Simulation summary

formula, case, functional, remark, result
N_O-F complex near the a-SiO₂/a-InGaZnO₄ interface, 1.3 Å from interface 1 on the amorphous InGaZnO₄ side, DFT-r2SCAN, one site in one model; its depth differs with its charge; not checked against measurements, "E_bind of F (isolated-atom reference, positive = stable against loss of the atom), same charge -1 with and without the atom 3.45 eV; energy released on binding a free F atom, with the Fermi level at the conduction-band minimum of amorphous InGaZnO₄ 3.45 eV"
"•As≡Ga2Al dangling bond with an added F, near the Al₂O₃/GaAs(001) interface with As termination", "bottom As-terminated (001) GaAs/Al₂O₃ interface #2, site 1.0 Å into GaAs", HISS, "one site in one model; the site was built around H, so may be tight; a lower structure may be missing; the passivant doesn't stay bonded at the defect; includes a wider rearrangement of the stack; the defect moves or rebonds away from this site; not checked against measurements", "E_bind of F (isolated-atom reference, positive = stable against loss of the atom), same charge -1 with and without the atom 5.17 eV; binding energy relative to an isolated F atom with the Fermi level at midgap of GaAs (positive = bound) 4.27 eV"
C dangling bond with three Si neighbors and an added F atom near the 4H-SiC(112̄0)/SiO₂ interface, "depth 0.9 Å in 4H-SiC, interface 2", DFT-HSE06, "one site in one model; the site was built around H, so may be tight; a lower structure may be missing; not checked against measurements", "E_bind of F (isolated-atom reference, positive = stable against loss of the atom), same charge 0 with and without the atom 3.04 eV; binding energy relative to an isolated F atom (positive if bound) with the Fermi level at the 4H-SiC valence band maximum 3.04 eV; energy gain on capture of a neutral F atom from vacuum (Fermi level at the centre of the 4H-SiC gap, positive if exothermic) 3.04 eV"
O-vacancy–F complex near the interface of non-crystalline Al₂O₃ on SnO(001), "depth in SnO = 2.7 Å, relative to interface 1", r2SCAN+rVV10, one site in one model; its depth differs with its charge; not checked against measurements, "E_bind of F (isolated-atom reference, positive = stable against loss of the atom), same charge 0 with and without the atom 4.95 eV"
F-decorated O vacancy near the interface of amorphous Al₂O₃ on amorphous SiO₂, 0.5 Å from interface 1 on the amorphous SiO₂ side, HISS, one site in one model; not checked against measurements, "E_bind of F (isolated-atom reference, positive = stable against loss of the atom), same charge 0 with and without the atom 3.81 eV"
near-interface V_O–F defect in the o-HfO₂(100)/a-SiO₂ stack, offset 0.3 Å from interface no. 1 toward the interior of the orthorhombic HfO₂, HISS, one site in one model; not checked against measurements, binding energy (positive if bound) relative to a free F atom (Fermi level at the VBM of orthorhombic HfO2) 1.86 eV; binding energy (positive if bound) relative to a free F atom (Fermi level at mid-gap of orthorhombic HfO2) 5.31 eV; binding energy (positive if bound) relative to a free F atom (Fermi level at the CBM of orthorhombic HfO2) 1.65 eV
"•N≡Si2Ga dangling bond with an added F, near the interface of Si₃N₄ on polar-face Al₀.₂₅Ga₀.₇₅N", "amorphous Si₃N₄ on Al₀.₂₅Ga₀.₇₅N(0001) (metal polarity), interface 1, 1.1 Å into the Si₃N₄", HISS, "one site in one model; the site was built around H, so may be tight; a lower structure may be missing; the passivant also bonds to other atoms; not checked against measurements", energy released on binding a free F atom when E_F lies at the top of the Al₀.₂₅Ga₀.₇₅N valence band 0.93 eV
"nitrogen dangling bond with three Ga neighbours plus an added F atom, near the interface of SiO₂ grown on the polar faces of Al₀.₂₅Ga₀.₇₅N", "1.1 Å inside Al₀.₂₅Ga₀.₇₅N from interface 2, SiO₂/Al₀.₂₅Ga₀.₇₅N on the (0001̄) N face", DFT-HSE06, "one site in one model; the site was built around H, so may be tight; a lower structure may be missing; a nearby site is lower; a lower state of another sort isn't counted; not checked against measurements", "E_bind of F (isolated-atom reference, positive = stable against loss of the atom), same charge 0 with and without the atom 1.47 eV"